First-principles data

Q: What does RPBE ΔSCF on r2SCAN+rVV10 geometries give for a surface Al atom (bonded to 6 Ru and 4 Al, and to O of the adsorbate; level with the adsorbate-free surface's top heavy atom) beside intact adsorbed acetylacetone (enol) on clean RuAl(110) (coverage 1.00 per nm²) (remark: its lab check passed, but had no case like this)?
A: The Al 2p3/2 core-level shift with respect to the substrate line is 0.63 eV.

Task: estimate the LAK result for AlB2-type lutetium diboride (P6/mmm, hexagonal) (r2SCAN structure).
Answer: G/A (ballistic) across (0001) 0.608 ×10¹⁵ S/m², G/A (ballistic) across (10-10) 0.681 ×10¹⁵ S/m², G/A (ballistic) across (11-20) 0.678 ×10¹⁵ S/m² and G/A (ballistic) across (10-11) 0.668 ×10¹⁵ S/m²

Q: What does transition-state theory on optB88-vdW//r2SCAN+rVV10 give for the reaction O-H* + MoOCl4 → O-MoOCl3* + HCl on amorphous Al2O3 with 7.2 OH per nm² (1.11 nm² cell, gas at 10 Pa) (remark: r2SCAN+rVV10 missed its lab check on sticking probabilities; includes a surface proton's move; one patch of a glass that a learned potential made; other bonds change too; the slab has a lower form)?
A: The log10 of the net rate per site in s⁻¹ at 150 °C, for this reaction in the absence of competing ones is 4.2, the log10 of the net rate per site in s⁻¹ at 250 °C, for this reaction in the absence of competing ones is 4.2, the log10 of the net rate per site in s⁻¹ at 350 °C, for this reaction in the absence of competing ones is 4.1 and the log10 of the net rate per site in s⁻¹ at 450 °C, for this reaction in the absence of competing ones is 4.1.

Task: estimate the r2SCAN on r2SCAN+rVV10 geometries result for a C atom (in C3H9Al; bonded to 3 H and Al; C-Al 2.03 Å) of the adsorbed product of the step O-SiMe3* + Al2Me6 → O-Al2Me5* + SiMe4 (earlier: SiMe3(NMe2) binds at O-H and loses NMe2 as HNMe2) on SiO2(101) (α-cristobalite, single SiOH: 4.9 nm⁻²) (coverage 0.61 per nm²) (remark: the product may have lower forms).
Answer: ground-state partial charge on C from Bader analysis -0.77 e, final-state Bader charge of C, including the core-hole charge -1.45 e and number of electrons gained by the adsorbate on core-hole formation from Bader analysis, which overestimates the charge transfer 0.08

Q: What does DFT (LDA) give for wurtzite ZnO containing 33.3 at.% magnesium relative to total cations ((0001) film at +1% biaxial strain, one quasi-random Zn32Mg16O48 cell, single domain) (remark: not checked against measurements)?
A: The stress-form piezoelectric constant (e33) is 1.64 C m⁻², the stress-form piezoelectric constant (e31) is -0.63 C m⁻², the stress-form piezoelectric constant (e15) is -0.45 C m⁻² and the piezoelectric stress constant e31,f of a clamped thin film is -1.64 C m⁻².

Q: What does r2SCAN+rVV10 give for a freestanding (101)-oriented HfO2 thin film 8 cation layers thick, cut from the ferroelectric orthorhombic Pca2_1 phase (polar axis c, with 2 × (OH⁻ added on the positive face and H⁺ added on the negative face) per 36 Å² cell) (remark: not checked against measurements)?
A: The mean nearest-neighbor cation–anion distance in cation layer 1 from the polarization's positive face is 2.071 Å, the mean nearest-neighbor cation–anion distance in cation layer 2 from the polarization's positive face is 2.118 Å, the mean nearest-neighbor cation–anion distance in cation layer 3 from the polarization's positive face is 2.154 Å, the mean nearest-neighbor cation–anion distance in cation layer 4 from the polarization's positive face is 2.146 Å, the mean nearest-neighbor cation–anion distance in cation layer 5 from the polarization's positive face is 2.146 Å and the mean nearest-neighbor cation–anion distance in cation layer 6 from the polarization's positive face is 2.154 Å.

Q: What does ωB97M-V//PBE0-D3(BJ) give for the gas-phase reaction Al(C2H5)Cl2 → AlHCl2 + C2H4 (remark: this method missed its lab check)?
A: The ΔrH(298 K) is 130.2 kJ/mol.

Task: estimate the r2SCAN+rVV10 result for (dimethylamino)trimethylsilane adsorbed on Si(110), with one H on each top Si atom (1.25 nm² cell).
Answer: Δμ per cell on adsorption (positive for positive end outward) 0.12 e Å, zero-point energy correction to the adsorption energy 0.01 eV and entropy of adsorption in the harmonic approximation at 250 °C and 1 bar -166 J/(mol K)

Q: What does HSE06 on r2SCAN geometries give for an O atom (bonded to 2 In and 1 Zn; 3.13 Å from the defect) at an O vacancy (charge +2; the missing O was bonded to 2 In and 1 Ga; nearest metals In at 1.9 Å, In at 2.5 Å, Ga at 2.7 Å, Ga at 3.4 Å and In at 3.8 Å) in low-density a-InGaZnO4 (ρ = 4.75 g/cm³) (remark: such values missed their lab check; a learned potential made the glass; the sign means little, as η is near 1)?
A: The C_Q(¹⁷O) is 5.03 MHz.

Q: What does PBEsol ΔSCF on r2SCAN+rVV10 geometries give for a surface Co atom (bonded to 7 Si, and to 2 C of the adsorbate; 0.2 Å below the adsorbate-free surface's top heavy atom) beside intact adsorbed hexafluoroacetylacetone (enol) on pristine CoSi2(111) terminated by a complete Si–Co–Si triple layer (coverage 0.91 per nm²) (remark: its lab check passed, but had no case like this; its calibration, in a metal, may not carry over)?
A: The Fermi-referenced Co 2p3/2 XPS binding energy calibrated to a single measured peak is 778.74 eV.

Task: estimate the ωB97M-V//ωB97X-D3(BJ) result for gaseous MoCp(allyl)(CO) (name: (allyl)(carbonyl)(cyclopentadienyl)molybdenum) (remark: a ground state's spin is unsure).
Answer: singlet–triplet splitting ΔEST (triplet minus singlet, no ZPE) 0.12 eV

Q: What does rev-vdW-DF2 give for the reaction CH3CH2CHCH2* → CH3CHCHCH2* + H* on Ir(111) (remark: this method missed its lab check)?
A: The activation energy from the adsorbed reactant is 0.45 eV and the transition-state energy relative to the gas-phase reactant is -0.97 eV.

Task: estimate the RPBE//rev-vdW-DF2 result for MoOF4* + Si* → MoOF3* + SiF* on Mo(110) (remark: the saddle is mainly another motion than the bond's breaking).
Answer: ETS − EIS, with the reactants adsorbed separately as the initial state 0.46 eV

Q: What does rev-vdW-DF2 give for substitutional In at the Si site 4.9 Å below the Ni/Si-terminated NiSi(111) surface (axes b < a < c) (remark: this method missed its lab check on pure metals)?
A: The substitutional impurity formation energy (μ_In set by gaseous InH3 minus 3/2 H2, μ_Si by bulk solid Si) is -0.81 eV.

Q: What does DFT (r2SCAN) give for a Ga atom (bonded to 4 O; to 5 O without the defect; 2.35 Å from the defect) at an O vacancy (charge 0; the missing O was bonded to 4 Ga; nearest metals Ga at 1.3 Å, Ga at 1.6 Å, Ga at 2.3 Å, Ga at 2.3 Å and Ga at 3.4 Å) in amorphous In-Ga oxide (In:Ga = 1:5) (remark: not checked against measurements; a learned potential made the glass; with the core hole its sign may differ)?
A: The Ga 1s binding energy shift in the initial-state approximation, relative to the Ga mean in the pristine film is -0.04 eV and the Ga 1s BE shift (initial state only, same atom, defective minus pristine) is 0.46 eV.

Task: estimate the DFT (r2SCAN) result for Mn substituting for Al at the (211) twin boundary in θ-CuAl2 (substituting for Al 0.7 Å from the boundary plane, one solute atom per 0.74 nm²) (remark: not checked against measurements).
Answer: segregation energy E_seg (zero: solute substituting in bulk CuAl2, negative: bound) -0.18 eV

Q: What does r2SCAN+rVV10 give for a surface F atom (bonded to 2 Ga; 0.2 Å below the surface's top heavy atom; one of 4 alike) of fluorinated β-Ga2O3(010), with 2.9 terminal F and 8.7 bridging F per nm² (remark: the surface is metastable, as it has a lower form)?
A: The interatomic distance between bonded F and Ga atoms is 1.94 Å.

Task: estimate the DFT (r2SCAN) result for an O atom (bonded to 3 In; 2.62 Å from the defect) at an O vacancy (charge +2; the missing O was bonded to 4 In; nearest metals In at 2.2 Å, In at 2.5 Å, In at 2.9 Å, In at 3.0 Å and In at 3.6 Å) in amorphous In2O3 (remark: such values missed their lab check; a learned potential made the glass).
Answer: C_Q(¹⁷O) 5.95 MHz and ηQ 0.56

Task: estimate the harmonic transition-state theory on rev-vdW-DF2 result for CH3CH(CH3)OH* → CH3CH(CH3)O* + H* on EtCp-precovered Ru(0001) (1.9 EtCp/nm²) (1.59 nm² cell) (remark: this method missed its lab check on clean surfaces' barriers; may be too fast, as any rise to the separated fragments isn't counted).
Answer: decadic logarithm of the forward rate coefficient in s⁻¹ at 200 °C 9.6, decadic logarithm of the forward rate coefficient in s⁻¹ at 300 °C 10.2 and decadic logarithm of the forward rate coefficient in s⁻¹ at 400 °C 10.6

Q: What does HSE06-D3(BJ)//r2SCAN+rVV10 give for the reaction PH3(g) → PH2* + H* (dissociative adsorption) at the two atoms of one dimer (bare Si and bare Si) on clean Si0.25Ge0.75(001)-2×1, strained to the lattice of Si (−3.0%) (2.36 nm² cell) (remark: not checked against measurements; one random arrangement of the alloy)?
A: The adsorption energy of the reactant before it reacts (negative values mean binding) is -1.34 eV and the ΔE_rxn from the separated reactants to the product is -2.34 eV.

Q: What does scalar-relativistic ωB97M-V give for an isolated neutral B–Cu atom pair (lowest electronic state found, relative to the separate atoms) (remark: not checked against measurements)?
A: The interaction energy ΔE_int at 1.4 Å is 0.742 eV, the interaction energy ΔE_int at 1.5 Å is -0.671 eV and the interaction energy ΔE_int at 1.6 Å is -1.539 eV.

Task: estimate the DFT (r2SCAN) result for Sn diffusion by exchange with a vacancy in cubic NiAl (nickel monoaluminide) (Pm-3m, cubic) (on Al's site, paired with a vacancy of Al, rich limits set by the pure elements or spontaneous vacancies, ignoring other compounds) (remark: this method missed its lab check; an upper bound; diffusion in real samples may be far faster).
Answer: diffusion activation energy at the equilibrium vacancy concentration under Ni-rich conditions 2.75 eV and diffusion activation energy at the equilibrium vacancy concentration under Al-rich conditions 3.80 eV

Q: What does LAK on r2SCAN geometries give for an O atom (bonded to 2 In and 1 Ga; 3.57 Å from the defect) at an O vacancy (charge 0; the missing O was bonded to 3 In; nearest metals In at 1.8 Å, In at 2.0 Å, In at 2.6 Å, Ga at 3.4 Å and Ga at 4.0 Å) in amorphous In-Ga-Zn oxide (In:Ga:Zn = 1:2:1) (remark: such values missed their lab check; a learned potential made the glass; includes a lasting rearrangement of the glass)?
A: The C_Q(¹⁷O) is 4.47 MHz.

Task: estimate the B2GP-PLYP-D3(BJ)//ωB97X-D3(BJ) result for the gas-phase dissociative electron attachment e⁻ + 1-C4F8 → CF2CFCF2CF2⁻ + F (parent molecule: octafluoro-1-butene) (remark: not checked against measurements).
Answer: thermodynamic energy threshold E_thr at 0 K 3.35 eV

Task: estimate the harmonic transition-state theory on r2SCAN+rVV10//rev-vdW-DF2 result for the reaction CH3CC* → CH2CC* + H* on Ni(111) (remark: the same calculation in rev-vdW-DF2 missed its lab check on barriers).
Answer: decadic logarithm of the forward rate coefficient in s⁻¹ at 200 °C 5.7, decadic logarithm of the forward rate coefficient in s⁻¹ at 300 °C 6.9, decadic logarithm of the forward rate coefficient in s⁻¹ at 400 °C 7.8 and log10(k_rev/s⁻¹) at 300 °C, per site at unit coverages 7.4

Task: estimate the ωB97X-D3(BJ) result for gaseous Mg(iPr-amd)2⁺ (doublet, cation of: bis(N,N'-diisopropylacetamidinato)magnesium).
Answer: minimum Mg–N distance between central atom and ligand 1.992 Å, longest center-to-ligand Mg–N distance 2.144 Å, smallest angle subtended at magnesium by two bonded nitrogen atoms 61 ° and largest nitrogen–magnesium–nitrogen bond angle 139 °

Q: What does DD-PBE0 give for H at an interstitial site in amorphous In-Ga-Zn oxide (In:Ga:Zn = 2:3:1 at. ratio) (mean over sites) (remark: a learned potential made the glass; not checked against measurements; some of its traps are shallow in r2SCAN, and may ionise in a larger cell)?
A: The (+/-) thermodynamic transition level below the conduction band edge is -0.21 eV and the +1/-1 defect level depth below the conduction band edge (positive = below EC), after any hop to a lower-energy site in each charge state is -0.19 eV.

Task: estimate the a mean-field microkinetic model on optB88-vdW//rev-vdW-DF2 (worse than guessing on published processes) result for ABC-type thermal CoAl ALD on Al/Co-terminated CoAl(110) (A = CoH(PF3)4, B = Al(N(CH3)2)3, C = H2) (doses: 10 Pa for 2 s then 100 Pa for 10 s then 100 Pa for 10 s, with 5 s purges) (remark: this model missed its lab check; growth from the precursor alone may be false; the cycles deposit an excess of the co-reactant's metal, with solid AlP favoured; not yet steady).
Answer: net Al deposition per ALD cycle at 400 °C 2.0 atoms/nm² and net Co deposition per ALD cycle at 400 °C 0.11 atoms/nm²

Task: estimate the PBE0-D3(BJ)//ωB97X-D3(BJ) result for gaseous InH3(NCMe) (name: (acetonitrile)trihydridoindium) (remark: not checked against measurements).
Answer: vertical ionization potential 9.19 eV, adiabatic IP (cation fragments into a weakly bound complex) 8.24 eV, electron affinity (adiabatic, anion in loosely held pieces) 0.52 eV and anion VDE (anion is a weakly bound complex of fragments) 1.65 eV

Task: estimate the DFT (r2SCAN) result for hydrogen interstitial (H_i) in amorphous In-Ga oxide with In:Ga = 3:1 (charge -1, as a hydroxyl whose O is bonded to In at 2.23 Å, In at 2.24 Å, In at 2.35 Å, with the next O 1.47 Å from H) (remark: a learned potential made the glass; this method's wavenumbers just missed their lab check).
Answer: harmonic O-H stretching frequency 2466 cm-1, O–H distance 1.027 Å and QTAIM charge of H 0.61 e

Task: estimate the scalar-relativistic PBE0 result for an isolated neutral Ti–Ni atom pair (lowest electronic state found, relative to the separate atoms) (remark: not checked against measurements).
Answer: interaction energy ΔE_int at 0.2 Å 11320.7 eV, interaction energy ΔE_int at 0.25 Å 6883.0 eV, interaction energy ΔE_int at 0.3 Å 4411.0 eV, interaction energy ΔE_int at 0.35 Å 2980.8 eV, interaction energy ΔE_int at 0.4 Å 2109.2 eV and interaction energy ΔE_int at 0.45 Å 1534.2 eV

Task: estimate the r2SCAN-D4/SMD//B3LYP-D4 result for the aqueous cleavage of the Si-O bond of Si(OSiH3)2(CH3)-OSiH3 (a cluster model of a low-k organosilicate) by H2SO4 (3 further explicit waters, etchant at 1 mol/L, its parts already together, associative path) (remark: this method missed its lab check; the change with temperature is unreliable).
Answer: log10(k_Eyring/s⁻¹) per bond at 80 °C with 1 mol/L pre-associated etchant -1.8 and log10(k_Eyring/s⁻¹) per bond at 160 °C with 1 mol/L pre-associated etchant -0.9